Relaxed structures from a DFT study of Sb substituting for Si at the metastable form of the coincidence interface of Si-terminated NiSi2(111) with N-terminated TiN(111)

They can include metastable forms and reference structures, such as a clean host or a free molecule. Learned potentials proposed many of the starting structures, and made any amorphous part.

A periodic cell (N48Ni36SbSi71Ti36), relaxed in r2SCAN with the first 45 atoms held:
192
Lattice="9.52 3.2978 0 -7.616 6.5957 0 -0.0978 -0.2688 24.8727" pbc="T T T"
Ti 0.23 1.734 19.207
Ti 2.212 3.739 19.192
Ti -0.53 4.455 19.18
Ti 3.134 1.023 19.334
Ti -2.58 2.3 19.33
Ti -3.425 4.989 19.309
Ti -6.394 5.539 19.324
Ti 4.136 5.991 19.331
Ti 1.374 6.605 19.339
Ti 7.956 2.834 19.395
Ti 5.018 3.283 19.395
Ti -1.523 7.114 19.366
N 4.733 1.567 20.428
N 1.815 2.122 20.371
N -0.968 2.896 20.363
N 6.617 3.94 20.432
N 1.079 4.915 20.362
N 0.097 7.712 20.428
N 0.018 0.171 20.532
N 3.673 4.339 20.528
N -1.768 5.422 20.497
N -3.869 3.402 20.581
N -4.79 5.954 20.581
N 2.978 7.175 20.591
Si -5.063 4.414 21.464
Si 0.92 1.249 21.676
Si -1.271 4.122 21.666
Si 2.285 4.577 21.665
Si 6.45 4.294 22.107
Si 0.495 7.688 22.103
Si -3.096 7.839 22.106
Ni -3.22 3.271 22.644
Ni -4.995 6.576 22.648
Ni 2.54 6.683 22.647
Ni 0.652 3.313 22.863
Ni 8.339 3.252 22.881
Ni 4.474 3.402 22.885
Ni -1.339 6.583 22.905
Si -1.232 2.18 23.397
Si 2.574 2.246 23.407
Si 0.606 5.511 23.41
Si 6.363 2.216 23.459
Si -3.17 5.428 23.485
Si 4.391 5.565 23.486
Si 2.633 8.836 23.491
Si -3.098 3.576 0.071
Si -4.935 6.86 0.074
Si 2.656 6.928 0.075
Si 0.752 3.595 0.196
Si 4.526 3.641 0.213
Si 8.42 3.593 0.211
Si -1.185 6.843 0.226
Ni 2.667 2.444 0.919
Ni -1.192 2.506 0.91
Ni 6.458 2.497 0.915
Ni 0.779 5.825 0.925
Ni -3.087 5.742 0.977
Ni 4.53 5.836 0.975
Ni 2.702 9.088 0.98
Si 0.739 1.404 1.671
Si -1.141 4.694 1.672
Si 2.646 4.674 1.665
Si 6.442 4.707 1.678
Si -3.056 7.962 1.69
Si 0.765 8.008 1.692
Si -4.966 4.692 1.768
Si -1.168 2.505 3.232
Si 2.659 2.477 3.238
Si 6.458 2.502 3.247
Si 0.755 5.814 3.242
Si -3.08 5.776 3.276
Si 4.546 5.817 3.273
Si 2.672 9.089 3.278
Ni 0.734 1.41 3.986
Ni -1.142 4.706 3.99
Ni 2.643 4.673 3.977
Ni 6.457 4.705 3.997
Ni -3.053 7.974 4.019
Ni 0.747 8.014 4.023
Ni -4.968 4.695 4.115
Si -3.038 3.599 4.804
Si 0.743 3.593 4.787
Si 4.558 3.595 4.754
Si 8.36 3.617 4.794
Si -4.986 6.913 4.814
Si -1.144 6.894 4.797
Si 2.633 6.869 4.797
Si 0.731 1.412 6.345
Si -1.143 4.706 6.339
Si 2.642 4.675 6.32
Si 6.464 4.71 6.335
Si -4.977 4.696 6.42
Si -3.059 7.991 6.351
Si 0.749 8.001 6.359
Ni 4.565 3.598 7.027
Ni -3.022 3.602 7.102
Ni 0.738 3.6 7.08
Ni 8.353 3.625 7.094
Ni 2.621 6.835 7.087
Ni -4.996 6.928 7.12
Ni -1.134 6.891 7.105
Si 6.448 2.507 7.872
Si 2.664 2.563 7.936
Si -3.068 5.842 7.855
Si 4.56 5.78 7.854
Si 2.631 9.036 7.896
Si -1.107 2.498 8.041
Si 0.721 5.765 7.981
Si 4.571 3.642 9.418
Si -3.012 3.779 9.437
Si 8.383 3.532 9.456
Si 0.759 3.637 9.473
Si 2.528 6.746 9.505
Si -1.212 6.935 9.522
Si -5.067 7.117 9.538
Ni 6.466 2.476 10.102
Ni 4.579 5.86 10.099
Ni -3.182 6.034 10.088
Ni 0.631 1.432 10.194
Ni 2.717 2.763 10.216
Ni 2.532 8.898 10.162
Ni 0.554 5.755 10.256
Ni -1.221 2.862 10.362
Si -4.94 4.757 10.527
Si 4.554 1.592 11.202
Sb 6.527 4.623 11.262
Si -1.49 5.045 11.295
Si 0.482 7.847 11.263
Si 2.245 3.845 12.186
Si 0.265 1.709 12.278
Si -6.316 5.56 12.312
Si 4.183 6.127 12.28
N 4.715 1.643 12.982
N 3.699 4.538 13.046
N -1.839 5.391 13.001
N 0.126 7.74 13.017
N 0.14 0.094 13.123
N 1.801 2.305 13.113
N 1.087 4.867 13.127
N 2.984 7.229 13.094
N -0.868 2.643 13.243
N -3.93 3.239 13.243
N -4.885 6.042 13.226
N 6.648 3.899 13.26
Ti -0.267 6.039 14.118
Ti -3.178 6.572 14.112
Ti 6.345 2.162 14.168
Ti -2.24 3.797 14.186
Ti 3.544 2.709 14.327
Ti -1.335 1.067 14.395
Ti 0.604 3.361 14.424
Ti 5.39 4.888 14.413
Ti 2.502 5.554 14.437
Ti 1.539 8.266 14.374
Ti 1.646 0.622 14.483
Ti -5.029 4.436 14.496
N -1.566 7.133 15.446
N -0.654 4.436 15.513
N -3.437 4.956 15.535
N 3.249 1.092 15.557
N 0.311 1.662 15.618
N -2.559 2.197 15.582
N 7.912 2.739 15.58
N 5.081 3.254 15.571
N 2.252 3.857 15.579
N -6.354 5.528 15.631
N 4.115 6.05 15.638
N 1.248 6.637 15.557
Ti -1.907 5.504 16.726
Ti 0.015 0.004 16.85
Ti 4.77 1.633 16.793
Ti 1.934 2.21 16.813
Ti -0.959 2.752 16.799
Ti -3.82 3.294 16.837
Ti 6.642 3.829 16.846
Ti 3.819 4.417 16.84
Ti 0.956 4.994 16.782
Ti -4.712 6.058 16.819
Ti 0.029 7.71 16.807
Ti 2.863 7.186 16.858
N 1.586 0.552 18.04
N 0.638 3.318 17.967
N -2.22 3.888 18.016
N 2.562 5.505 18.039
N -0.286 6.098 18.033
N -1.323 1.118 18.057
N 6.353 2.196 18.117
N 3.535 2.701 18.052
N -5.065 4.417 18.081
N 5.39 4.934 18.091
N -3.13 6.6 18.066
N 1.573 8.275 18.091

A periodic cell (N48Ni36SbSi71Ti36), relaxed in r2SCAN with the first 45 atoms held:
192
Lattice="9.52 3.2978 0 -7.616 6.5957 0 -0.0978 -0.2688 24.8727" pbc="T T T"
Ti 0.23 1.734 19.207
Ti 2.212 3.739 19.192
Ti -0.53 4.455 19.18
Ti 3.134 1.023 19.334
Ti -2.58 2.3 19.33
Ti -3.425 4.989 19.309
Ti -6.394 5.539 19.324
Ti 4.136 5.991 19.331
Ti 1.374 6.605 19.339
Ti 7.956 2.834 19.395
Ti 5.018 3.283 19.395
Ti -1.523 7.114 19.366
N 4.733 1.567 20.428
N 1.815 2.122 20.371
N -0.968 2.896 20.363
N 6.617 3.94 20.432
N 1.079 4.915 20.362
N 0.097 7.712 20.428
N 0.018 0.171 20.532
N 3.673 4.339 20.528
N -1.768 5.422 20.497
N -3.869 3.402 20.581
N -4.79 5.954 20.581
N 2.978 7.175 20.591
Si -5.063 4.414 21.464
Si 0.92 1.249 21.676
Si -1.271 4.122 21.666
Si 2.285 4.577 21.665
Si 6.45 4.294 22.107
Si 0.495 7.688 22.103
Si -3.096 7.839 22.106
Ni -3.22 3.271 22.644
Ni -4.995 6.576 22.648
Ni 2.54 6.683 22.647
Ni 0.652 3.313 22.863
Ni 8.339 3.252 22.881
Ni 4.474 3.402 22.885
Ni -1.339 6.583 22.905
Si -1.232 2.18 23.397
Si 2.574 2.246 23.407
Si 0.606 5.511 23.41
Si 6.363 2.216 23.459
Si -3.17 5.428 23.485
Si 4.391 5.565 23.486
Si 2.633 8.836 23.491
Si -3.095 3.568 0.071
Si -4.931 6.852 0.073
Si 2.661 6.919 0.073
Si 0.755 3.582 0.196
Si 4.529 3.629 0.213
Si 8.422 3.583 0.209
Si -1.177 6.833 0.226
Ni 2.669 2.433 0.921
Ni -1.192 2.493 0.911
Ni 6.464 2.483 0.915
Ni 0.788 5.812 0.921
Ni -3.08 5.735 0.973
Ni 4.534 5.823 0.976
Ni 2.704 9.08 0.972
Si 0.741 1.392 1.671
Si -1.135 4.682 1.663
Si 2.652 4.66 1.671
Si 6.445 4.69 1.678
Si -3.052 7.953 1.689
Si 0.773 7.994 1.686
Si -4.962 4.683 1.754
Si -1.165 2.481 3.231
Si 2.663 2.458 3.24
Si 6.467 2.481 3.246
Si 0.767 5.792 3.238
Si -3.071 5.765 3.269
Si 4.552 5.797 3.272
Si 2.677 9.074 3.269
Ni 0.735 1.388 3.99
Ni -1.134 4.686 3.973
Ni 2.652 4.651 3.987
Ni 6.459 4.677 4
Ni -3.048 7.963 4.019
Ni 0.764 7.989 4.013
Ni -4.961 4.687 4.089
Si -3.037 3.579 4.771
Si 0.746 3.571 4.783
Si 4.565 3.573 4.778
Si 8.365 3.587 4.799
Si -4.977 6.897 4.809
Si -1.135 6.876 4.774
Si 2.652 6.852 4.79
Si 2.653 4.641 6.331
Si -1.135 4.681 6.311
Si 6.47 4.672 6.339
Si 0.735 1.376 6.351
Si -4.97 4.689 6.395
Si -3.047 7.982 6.353
Si 0.775 7.977 6.353
Ni -3.028 3.586 7.047
Ni 0.729 3.567 7.073
Ni 4.575 3.574 7.068
Ni 8.359 3.579 7.105
Ni 2.663 6.816 7.075
Ni -4.979 6.915 7.115
Ni -1.115 6.871 7.062
Si -3.047 5.812 7.811
Si 6.463 2.483 7.913
Si 0.753 5.743 7.925
Si 4.582 5.746 7.885
Si 2.642 9.028 7.896
Si -1.14 2.447 7.978
Si 2.667 2.545 7.952
Si -3.048 3.628 9.34
Si -1.161 6.908 9.425
Si 0.693 3.551 9.464
Si 4.623 3.598 9.544
Si 2.639 6.714 9.466
Si -5.015 7.086 9.536
Si 8.333 3.514 9.579
Ni -3.15 5.966 10.028
Ni 2.572 8.863 10.145
Ni 0.688 1.372 10.222
Ni 6.457 2.409 10.151
Ni 2.701 2.746 10.23
Ni 0.697 5.756 10.168
Ni 4.694 5.767 10.165
Ni -1.402 2.439 10.272
Si -4.904 4.698 10.525
Si 4.554 1.555 11.21
Si 6.49 4.364 11.317
Sb -1.353 4.802 11.272
Si 0.504 7.829 11.25
Si 2.233 3.861 12.198
Si 0.244 1.71 12.276
Si -6.296 5.56 12.3
Si 4.233 6.112 12.286
N 4.698 1.632 12.989
N 0.134 7.722 13.008
N 0.142 0.092 13.112
N 1.791 2.312 13.117
N 6.63 3.939 13.059
N 3.693 4.537 13.055
N 3.004 7.224 13.084
N -0.865 2.666 13.246
N 1.077 4.872 13.159
N -1.864 5.431 13.204
N -4.883 6.049 13.234
N -3.915 3.263 13.266
Ti 6.345 2.172 14.143
Ti -3.18 6.584 14.145
Ti -0.271 6.068 14.18
Ti -1.359 1.064 14.345
Ti 3.541 2.722 14.323
Ti -2.255 3.793 14.258
Ti 0.599 3.366 14.434
Ti 5.403 4.878 14.368
Ti 2.512 5.561 14.441
Ti 1.543 8.277 14.36
Ti 1.637 0.628 14.481
Ti -5.029 4.439 14.495
N 5.085 3.261 15.549
N -1.566 7.156 15.465
N 3.239 1.101 15.565
N 0.3 1.661 15.612
N -2.56 2.186 15.574
N 7.908 2.747 15.553
N 2.253 3.86 15.582
N -0.645 4.434 15.553
N -3.448 4.96 15.567
N -6.358 5.532 15.629
N 4.12 6.048 15.634
N 1.257 6.645 15.567
Ti -1.905 5.511 16.747
Ti 0.009 0.007 16.84
Ti 4.772 1.641 16.79
Ti 1.932 2.216 16.819
Ti -0.959 2.741 16.802
Ti -3.824 3.284 16.838
Ti 6.643 3.835 16.828
Ti 3.822 4.417 16.833
Ti 0.965 4.993 16.796
Ti -4.721 6.058 16.83
Ti 0.029 7.722 16.805
Ti 2.861 7.194 16.86
N 1.58 0.553 18.039
N 0.635 3.318 17.969
N -2.221 3.888 18.018
N 2.568 5.507 18.039
N -0.283 6.105 18.037
N -1.328 1.116 18.056
N 6.353 2.199 18.113
N 3.533 2.704 18.051
N -5.063 4.416 18.083
N 5.392 4.929 18.09
N -3.133 6.606 18.068
N 1.575 8.279 18.091

A periodic cell (N48Ni36SbSi71Ti36), relaxed in r2SCAN with the first 45 atoms held:
192
Lattice="9.52 3.2978 0 -7.616 6.5957 0 -0.0978 -0.2688 24.8727" pbc="T T T"
Ti 0.23 1.734 19.207
Ti 2.212 3.739 19.192
Ti -0.53 4.455 19.18
Ti 3.134 1.023 19.334
Ti -2.58 2.3 19.33
Ti -3.425 4.989 19.309
Ti -6.394 5.539 19.324
Ti 4.136 5.991 19.331
Ti 1.374 6.605 19.339
Ti 7.956 2.834 19.395
Ti 5.018 3.283 19.395
Ti -1.523 7.114 19.366
N 4.733 1.567 20.428
N 1.815 2.122 20.371
N -0.968 2.896 20.363
N 6.617 3.94 20.432
N 1.079 4.915 20.362
N 0.097 7.712 20.428
N 0.018 0.171 20.532
N 3.673 4.339 20.528
N -1.768 5.422 20.497
N -3.869 3.402 20.581
N -4.79 5.954 20.581
N 2.978 7.175 20.591
Si -5.063 4.414 21.464
Si 0.92 1.249 21.676
Si -1.271 4.122 21.666
Si 2.285 4.577 21.665
Si 6.45 4.294 22.107
Si 0.495 7.688 22.103
Si -3.096 7.839 22.106
Ni -3.22 3.271 22.644
Ni -4.995 6.576 22.648
Ni 2.54 6.683 22.647
Ni 0.652 3.313 22.863
Ni 8.339 3.252 22.881
Ni 4.474 3.402 22.885
Ni -1.339 6.583 22.905
Si -1.232 2.18 23.397
Si 2.574 2.246 23.407
Si 0.606 5.511 23.41
Si 6.363 2.216 23.459
Si -3.17 5.428 23.485
Si 4.391 5.565 23.486
Si 2.633 8.836 23.491
Si -3.103 3.568 0.071
Si -4.938 6.853 0.074
Si 2.653 6.92 0.074
Si 0.749 3.587 0.195
Si 4.523 3.63 0.213
Si 8.418 3.584 0.209
Si -1.188 6.833 0.226
Ni 2.662 2.435 0.92
Ni -1.198 2.498 0.905
Ni 6.458 2.487 0.914
Ni 0.775 5.816 0.926
Ni -3.092 5.733 0.975
Ni 4.524 5.822 0.975
Ni 2.699 9.08 0.979
Si 0.732 1.396 1.67
Si -1.147 4.683 1.668
Si 2.64 4.662 1.669
Si 6.44 4.696 1.675
Si -3.059 7.953 1.685
Si 0.764 7.998 1.693
Si -4.97 4.678 1.764
Si -1.177 2.488 3.225
Si 2.649 2.46 3.238
Si 6.456 2.485 3.245
Si 0.747 5.798 3.244
Si -3.088 5.759 3.272
Si 4.537 5.793 3.272
Si 2.667 9.073 3.277
Ni 0.72 1.395 3.986
Ni -1.155 4.687 3.982
Ni 2.629 4.652 3.984
Ni 6.454 4.685 3.994
Ni -3.058 7.961 4.009
Ni 0.749 7.999 4.025
Ni -4.973 4.671 4.108
Si 4.552 3.578 4.749
Si -3.046 3.574 4.804
Si 0.725 3.575 4.793
Si 8.352 3.599 4.808
Si 2.63 6.847 4.803
Si -4.993 6.896 4.788
Si -1.15 6.877 4.781
Si 0.71 1.389 6.346
Si 2.62 4.641 6.329
Si -1.161 4.678 6.326
Si 6.461 4.682 6.333
Si -3.062 7.974 6.339
Si -4.989 4.662 6.411
Si 0.748 7.979 6.362
Ni 4.562 3.578 7.018
Ni -3.037 3.569 7.11
Ni 0.696 3.572 7.091
Ni 8.343 3.598 7.123
Ni 2.622 6.803 7.097
Ni -5.004 6.902 7.073
Ni -1.135 6.867 7.075
Si -3.066 5.801 7.802
Si 2.642 2.546 7.914
Si 6.449 2.48 7.88
Si 4.56 5.756 7.882
Si 2.606 9.01 7.883
Si 0.716 5.73 7.982
Si -1.154 2.455 8.05
Si 4.627 3.657 9.396
Si -5.12 6.978 9.401
Si -3.013 3.64 9.48
Si 0.59 3.592 9.521
Si 2.552 6.696 9.508
Si -1.168 6.859 9.454
Si 8.325 3.598 9.602
Ni -3.177 5.881 10.013
Ni 6.484 2.448 10.107
Ni 2.518 8.868 10.147
Ni 0.707 1.391 10.21
Ni 2.641 2.891 10.157
Ni 4.634 5.765 10.159
Ni 0.581 5.726 10.266
Ni -1.343 2.563 10.402
Si -4.969 4.674 10.51
Sb 4.454 1.51 11.177
Si 6.498 4.415 11.317
Si -1.461 4.941 11.281
Si 0.495 7.831 11.26
Si 2.224 3.869 12.197
Si 0.26 1.701 12.273
Si -6.285 5.554 12.304
Si 4.222 6.098 12.288
N -1.831 5.388 12.984
N 0.125 7.743 13.015
N 0.158 0.088 13.113
N 1.805 2.313 13.107
N 6.63 3.936 13.059
N 3.692 4.525 13.062
N 1.08 4.879 13.145
N 3.001 7.221 13.087
N 4.721 1.651 13.214
N -0.859 2.652 13.228
N -4.867 6.052 13.232
N -3.921 3.254 13.252
Ti -0.273 6.047 14.108
Ti 6.365 2.178 14.195
Ti -2.236 3.788 14.175
Ti -3.165 6.552 14.188
Ti -1.351 1.069 14.344
Ti 3.531 2.733 14.377
Ti 0.6 3.359 14.428
Ti 5.413 4.881 14.372
Ti 2.509 5.565 14.441
Ti 1.553 8.27 14.366
Ti 1.65 0.622 14.484
Ti -5.028 4.432 14.493
N -0.652 4.438 15.515
N -3.435 4.95 15.549
N -1.552 7.137 15.467
N 3.242 1.092 15.585
N 0.304 1.661 15.606
N -2.553 2.193 15.56
N 7.918 2.749 15.564
N 5.09 3.269 15.574
N 2.245 3.865 15.591
N -6.351 5.53 15.629
N 4.121 6.047 15.634
N 1.251 6.642 15.558
Ti -1.899 5.504 16.735
Ti 0.009 0.007 16.837
Ti 4.774 1.638 16.805
Ti 1.928 2.212 16.824
Ti -0.962 2.745 16.789
Ti -3.814 3.292 16.825
Ti 6.647 3.839 16.837
Ti 3.822 4.424 16.84
Ti 0.961 4.995 16.785
Ti -4.721 6.052 16.833
Ti 0.031 7.714 16.802
Ti 2.865 7.194 16.859
N 1.583 0.552 18.041
N 0.632 3.319 17.966
N -2.217 3.888 18.016
N 2.564 5.509 18.04
N -0.285 6.103 18.035
N -1.324 1.12 18.055
N 6.356 2.202 18.116
N 3.532 2.704 18.055
N -5.063 4.413 18.082
N 5.393 4.933 18.089
N -3.129 6.599 18.068
N 1.576 8.277 18.09

A periodic cell (N48Ni36SbSi71Ti36), relaxed in r2SCAN with the first 45 atoms held:
192
Lattice="9.52 3.2978 0 -7.616 6.5957 0 -0.0978 -0.2688 24.8727" pbc="T T T"
Ti 0.23 1.734 19.207
Ti 2.212 3.739 19.192
Ti -0.53 4.455 19.18
Ti 3.134 1.023 19.334
Ti -2.58 2.3 19.33
Ti -3.425 4.989 19.309
Ti -6.394 5.539 19.324
Ti 4.136 5.991 19.331
Ti 1.374 6.605 19.339
Ti 7.956 2.834 19.395
Ti 5.018 3.283 19.395
Ti -1.523 7.114 19.366
N 4.733 1.567 20.428
N 1.815 2.122 20.371
N -0.968 2.896 20.363
N 6.617 3.94 20.432
N 1.079 4.915 20.362
N 0.097 7.712 20.428
N 0.018 0.171 20.532
N 3.673 4.339 20.528
N -1.768 5.422 20.497
N -3.869 3.402 20.581
N -4.79 5.954 20.581
N 2.978 7.175 20.591
Si -5.063 4.414 21.464
Si 0.92 1.249 21.676
Si -1.271 4.122 21.666
Si 2.285 4.577 21.665
Si 6.45 4.294 22.107
Si 0.495 7.688 22.103
Si -3.096 7.839 22.106
Ni -3.22 3.271 22.644
Ni -4.995 6.576 22.648
Ni 2.54 6.683 22.647
Ni 0.652 3.313 22.863
Ni 8.339 3.252 22.881
Ni 4.474 3.402 22.885
Ni -1.339 6.583 22.905
Si -1.232 2.18 23.397
Si 2.574 2.246 23.407
Si 0.606 5.511 23.41
Si 6.363 2.216 23.459
Si -3.17 5.428 23.485
Si 4.391 5.565 23.486
Si 2.633 8.836 23.491
Si -3.098 3.574 0.072
Si -4.934 6.857 0.073
Si 2.657 6.925 0.074
Si 0.752 3.591 0.196
Si 4.526 3.638 0.213
Si 8.421 3.589 0.209
Si -1.181 6.841 0.227
Ni 2.666 2.441 0.917
Ni -1.194 2.501 0.91
Ni 6.461 2.496 0.916
Ni 0.781 5.821 0.926
Ni -3.084 5.742 0.974
Ni 4.529 5.832 0.976
Ni 2.704 9.084 0.977
Si 0.739 1.4 1.669
Si -1.141 4.688 1.668
Si 2.647 4.667 1.668
Si 6.441 4.703 1.681
Si -3.055 7.962 1.685
Si 0.768 8.004 1.69
Si -4.962 4.689 1.763
Si -1.17 2.495 3.232
Si 2.657 2.47 3.235
Si 6.461 2.501 3.247
Si 0.757 5.806 3.243
Si -3.075 5.776 3.271
Si 4.545 5.811 3.274
Si 2.676 9.083 3.275
Ni 0.733 1.4 3.984
Ni -1.143 4.696 3.983
Ni 2.641 4.661 3.983
Ni 6.451 4.701 4.006
Ni -3.051 7.979 4.011
Ni 0.753 8.008 4.018
Ni -4.959 4.695 4.105
Si -3.04 3.595 4.809
Si 0.739 3.581 4.787
Si 4.556 3.589 4.772
Si 8.358 3.61 4.795
Si -4.978 6.912 4.805
Si -1.144 6.889 4.775
Si 2.643 6.862 4.784
Si 0.732 1.395 6.344
Si -1.147 4.694 6.327
Si 2.638 4.653 6.329
Si 6.455 4.706 6.345
Si -3.055 8 6.345
Si -4.967 4.695 6.412
Si 0.757 7.997 6.355
Ni -3.026 3.605 7.116
Ni 0.718 3.573 7.081
Ni 4.561 3.595 7.058
Ni 8.346 3.619 7.095
Ni 2.643 6.826 7.06
Ni -4.977 6.934 7.105
Ni -1.133 6.885 7.063
Si 2.636 9.049 7.845
Si 6.449 2.499 7.877
Si 0.732 5.746 7.93
Si -3.066 5.832 7.851
Si 4.58 5.768 7.89
Si -1.148 2.487 8.029
Si 2.658 2.563 7.951
Si 2.634 6.692 9.426
Si -1.231 6.886 9.42
Si 0.657 3.546 9.496
Si 4.598 3.636 9.525
Si 8.314 3.646 9.511
Si -2.986 3.709 9.484
Si -5.003 7.109 9.53
Ni 6.428 2.475 10.1
Ni -3.148 5.979 10.088
Ni 2.638 8.916 10.069
Ni 0.684 1.38 10.219
Ni 2.692 2.765 10.223
Ni 0.581 5.655 10.171
Ni 4.684 5.794 10.159
Ni -1.341 2.583 10.387
Si -4.909 4.713 10.532
Si 4.545 1.575 11.204
Sb 0.616 7.85 11.223
Si 6.49 4.434 11.314
Si -1.449 4.959 11.281
Si 2.224 3.861 12.192
Si 0.251 1.704 12.275
Si -6.272 5.57 12.301
Si 4.218 6.108 12.279
N 4.709 1.641 12.985
N -1.81 5.38 12.99
N 0.149 0.078 13.109
N 1.794 2.306 13.111
N 6.628 3.936 13.053
N 3.685 4.539 13.052
N 2.992 7.234 13.079
N -0.867 2.647 13.235
N 1.079 4.873 13.157
N -4.87 6.051 13.234
N 0.088 7.721 13.23
N -3.927 3.26 13.251
Ti -3.169 6.573 14.112
Ti 6.324 2.176 14.184
Ti -2.245 3.792 14.174
Ti -0.286 6.025 14.175
Ti -1.369 1.065 14.344
Ti 3.532 2.715 14.323
Ti 0.602 3.349 14.43
Ti 5.399 4.884 14.367
Ti 2.505 5.556 14.441
Ti 1.557 8.274 14.424
Ti 1.645 0.627 14.484
Ti -5.026 4.436 14.496
N -0.654 4.427 15.528
N -3.435 4.955 15.537
N -1.576 7.139 15.465
N 3.248 1.093 15.557
N 0.302 1.657 15.609
N -2.558 2.191 15.558
N 7.908 2.753 15.578
N 5.08 3.264 15.556
N 2.251 3.858 15.581
N -6.345 5.531 15.639
N 4.12 6.047 15.632
N 1.257 6.636 15.586
Ti -1.91 5.504 16.734
Ti 0.014 0.012 16.848
Ti 4.768 1.637 16.792
Ti 1.936 2.212 16.815
Ti -0.962 2.745 16.791
Ti -3.814 3.284 16.823
Ti 6.643 3.837 16.837
Ti 3.824 4.416 16.832
Ti 0.964 4.989 16.795
Ti -4.716 6.056 16.822
Ti 0.025 7.717 16.816
Ti 2.871 7.189 16.869
N 1.586 0.554 18.041
N 0.635 3.314 17.967
N -2.22 3.887 18.015
N 2.565 5.506 18.04
N -0.286 6.098 18.036
N -1.327 1.117 18.055
N 6.35 2.202 18.116
N 3.532 2.703 18.052
N -5.058 4.415 18.081
N 5.392 4.934 18.089
N -3.128 6.602 18.065
N 1.576 8.277 18.093
